First-principles data

formula & symmetry & system & functional & remark & highest saddle-point energy relative to the substitutional solute [eV] \\
\hline
Ta (tantalum) & P4₂/mnm & manganese diffusing interstitially & RPBE on r2SCAN geometries & the same calculation in r2SCAN missed its lab check & 3.01 \\